We ran r²SCAN+U on ScCrO2 in R-3m and found that its net spin moment is 0.00 μB per atom.
We ran r²SCANh on Li2MnF6 in P42/mnm and found that its net spin moment is 0.33 μB per atom.
We ran r²SCAN on NaBrO3 in P213 and found that its net spin moment is 0.00 μB per atom.
When ScNi2B2 in C2/c is calculated with r²SCAN, the net spin moment is 0.00 μB per atom.
When Y3Th2P4 in R-3m is calculated with r²SCAN+rVV10, the net spin moment is 0.10 μB per atom.
When Ce2CuSi3 in P6/mmm is calculated with r²SCAN (remark: the magnetic order is undecided), the net spin moment is 0.34 μB per atom.
We ran r²SCAN+rVV10 on InSb2S4Cl in C2/m and found that its net spin moment is 0.00 μB per atom.
We ran GGA-PBE on HfTa3O6 in R-3 and found that its net spin moment is 0.00 μB per atom.